Calculations on Hg4CdSSe4 (Imm2) with r²SCAN yield a formation enthalpy of -0.3 eV per atom.